Relaxed structures from a DFT study of these cases:
- RuO4 adsorbed on a full inhibitor layer of acetic acid (bound by AcOH → C2H3O2* + ½ H2; 5.6 per nm²) on bare TiN(100)
- the reaction [C2H2O2]H* + RuO4 → [C2H2O2]ORuO2(OH)* at a full inhibitor layer of acetic acid (bound by AcOH → C2H3O2* + ½ H2; 5.6 per nm²) on bare TiN(100)
- RuO4 adsorbed on a full inhibitor layer of acetic acid (bound by AcOH → C2H3O2* + ½ H2; 5.6 per nm²), less one molecule per cell, on bare TiN(100)
- the reaction RuO4 → RuO3* + O* at a full inhibitor layer of acetic acid (bound by AcOH → C2H3O2* + ½ H2; 5.6 per nm²), less one molecule per cell, on bare TiN(100)

They can include metastable forms and reference structures, such as a clean host or a free molecule. Learned potentials proposed many of the starting structures, and made any amorphous part.

A slab (C18H27N80O22RuTi80), relaxed in r2SCAN+rVV10 with the first 80 atoms held:
228
Lattice="13.3585 0 0 0 13.3585 0 0 0 22.5" pbc="T T F"
N 0 0 6
N 6.679 0 6
Ti 4.676 0.668 6
Ti 11.355 0.668 6
N 2.672 1.336 6
N 9.351 1.336 6
Ti 0.668 2.004 6
Ti 7.347 2.004 6
N 5.343 2.672 6
N 12.023 2.672 6
Ti 3.34 3.34 6
Ti 10.019 3.34 6
N 1.336 4.008 6
N 8.015 4.008 6
Ti 6.011 4.676 6
Ti 12.691 4.676 6
N 4.008 5.343 6
N 10.687 5.343 6
Ti 2.004 6.011 6
Ti 8.683 6.011 6
N 0 6.679 6
N 6.679 6.679 6
Ti 4.676 7.347 6
Ti 11.355 7.347 6
N 2.672 8.015 6
N 9.351 8.015 6
Ti 0.668 8.683 6
Ti 7.347 8.683 6
N 5.343 9.351 6
N 12.023 9.351 6
Ti 3.34 10.019 6
Ti 10.019 10.019 6
N 1.336 10.687 6
N 8.015 10.687 6
Ti 6.011 11.355 6
Ti 12.691 11.355 6
N 4.008 12.023 6
N 10.687 12.023 6
Ti 2.004 12.691 6
Ti 8.683 12.691 6
Ti 0 0 8.112
Ti 6.679 0 8.112
N 4.676 0.668 8.112
N 11.355 0.668 8.112
Ti 2.672 1.336 8.112
Ti 9.351 1.336 8.112
N 0.668 2.004 8.112
N 7.347 2.004 8.112
Ti 5.343 2.672 8.112
Ti 12.023 2.672 8.112
N 3.34 3.34 8.112
N 10.019 3.34 8.112
Ti 1.336 4.008 8.112
Ti 8.015 4.008 8.112
N 6.011 4.676 8.112
N 12.691 4.676 8.112
Ti 4.008 5.343 8.112
Ti 10.687 5.343 8.112
N 2.004 6.011 8.112
N 8.683 6.011 8.112
Ti 0 6.679 8.112
Ti 6.679 6.679 8.112
N 4.676 7.347 8.112
N 11.355 7.347 8.112
Ti 2.672 8.015 8.112
Ti 9.351 8.015 8.112
N 0.668 8.683 8.112
N 7.347 8.683 8.112
Ti 5.343 9.351 8.112
Ti 12.023 9.351 8.112
N 3.34 10.019 8.112
N 10.019 10.019 8.112
Ti 1.336 10.687 8.112
Ti 8.015 10.687 8.112
N 6.011 11.355 8.112
N 12.691 11.355 8.112
Ti 4.008 12.023 8.112
Ti 10.687 12.023 8.112
N 2.004 12.691 8.112
N 8.683 12.691 8.112
Ti 4.677 0.677 10.216
Ti 11.344 0.697 10.248
N 9.357 1.331 10.248
Ti 0.633 2.012 10.238
Ti 7.377 1.996 10.223
N 12.02 2.671 10.219
Ti 3.337 3.342 10.214
Ti 6.008 4.673 10.207
Ti 12.676 4.651 10.242
Ti 1.996 6.016 10.225
Ti 8.686 5.996 10.224
N 6.677 6.676 10.249
Ti 11.366 7.344 10.223
Ti 4.667 7.358 10.221
Ti 0.668 8.695 10.221
Ti 7.347 8.672 10.217
Ti 3.34 10.025 10.233
Ti 10.01 10.006 10.216
Ti 6.012 11.353 10.216
Ti 12.687 11.362 10.219
Ti 2.016 12.702 10.218
Ti 8.695 12.702 10.223
N 13.356 0.003 10.265
N 2.666 1.345 10.26
N 5.351 2.671 10.25
Ti 10.044 3.31 10.25
N 1.332 4.009 10.263
N 8.023 4 10.264
N 4.005 5.349 10.251
N 10.687 5.335 10.273
N 0 6.675 10.267
N 2.667 8.021 10.257
N 9.352 8.003 10.255
N 5.343 9.354 10.257
N 12.02 9.352 10.254
N 1.338 10.696 10.255
N 8.015 10.687 10.255
N 4.01 12.027 10.256
N 10.686 12.024 10.266
N 6.682 13.357 10.255
N 6.006 4.677 12.231
N 6.013 11.354 12.24
N 12.688 11.357 12.244
N 11.372 0.62 12.321
N 4.666 0.707 12.277
N 0.666 1.987 12.27
N 7.344 1.979 12.265
N 3.374 3.358 12.279
N 9.997 3.35 12.329
N 12.7 4.701 12.342
N 2.016 5.994 12.292
N 8.652 5.986 12.287
N 4.658 7.382 12.28
N 11.379 7.357 12.29
N 7.355 8.646 12.277
N 0.656 8.722 12.285
N 9.987 9.99 12.274
N 2.037 12.715 12.277
N 8.676 12.665 12.315
Ti 2.683 1.36 12.385
Ti 5.347 2.679 12.364
Ti 1.347 4.023 12.374
Ti 8.009 3.993 12.386
Ti 10.689 5.348 12.393
Ti 4.015 5.35 12.359
Ti 0.006 6.69 12.393
Ti 6.67 6.67 12.355
Ti 2.663 8.033 12.372
Ti 9.345 7.992 12.372
Ti 5.342 9.36 12.374
Ti 12.021 9.357 12.368
N 3.344 10.033 12.363
Ti 1.346 10.701 12.369
Ti 8.014 10.662 12.367
Ti 4.011 12.038 12.374
Ti 10.687 12.006 12.39
Ti 0.003 13.352 12.382
Ti 6.677 13.352 12.365
Ti 9.339 1.307 12.661
Ti 12.036 2.665 12.831
O 7.729 10.469 14.346
O 6.321 13.246 14.347
O 9.304 1.224 14.386
O 2.474 1.672 14.379
O 5.645 2.837 14.356
O 1.552 3.715 14.352
O 7.636 3.865 14.368
O 4.31 5.581 14.367
O 10.485 5.675 14.361
O 6.317 6.584 14.367
O 0.322 6.893 14.377
O 9.442 7.659 14.386
O 2.335 7.885 14.384
O 5.697 9.522 14.386
O 11.811 9.633 14.368
O 1.208 11.016 14.371
O 10.785 11.623 14.362
O 4.299 12.282 14.378
O 0.208 13.022 14.362
O 12.114 2.625 14.452
C 1.898 2.653 14.946
C 5.244 6.222 14.934
C 11.191 10.578 14.948
C 5.271 12.867 14.944
C 6.622 3.384 14.954
C 9.917 6.631 14.961
C 1.32 7.403 14.966
C 6.73 9.983 14.955
C 0.744 12.041 14.953
Ru 9.268 1.042 16.28
H 4.59 7.622 16.332
H 0.502 2.216 16.416
C 1.55 2.535 16.392
C 6.566 3.454 16.444
C 5.042 6.626 16.361
C 6.806 9.953 16.449
C 10.892 10.429 16.404
C 0.855 12.114 16.443
C 5.17 13.164 16.406
H 4.725 0.802 16.49
C 9.826 6.534 16.451
C 1.302 7.407 16.463
H 9.999 9.8 16.472
H 7.356 9.051 16.731
H 1.769 12.67 16.67
H 6.945 2.497 16.824
H 5.538 3.586 16.778
H 7.223 4.234 16.822
H 9.786 5.488 16.752
H 1.685 6.441 16.803
H 8.968 7.093 16.82
H 0.281 7.506 16.825
H 7.366 10.818 16.808
O 8.701 12.895 16.801
H 2.172 1.798 16.895
H 1.609 3.506 16.88
H 4.359 5.949 16.867
H 5.993 6.695 16.886
H 10.733 6.975 16.874
H 1.94 8.196 16.853
H 5.812 9.904 16.889
H 11.707 9.913 16.911
H 0.94 11.119 16.875
H 10.661 11.391 16.854
H 4.515 12.45 16.902
H 0.012 12.663 16.86
H 6.162 13.189 16.856
O 9.738 2.426 17.097
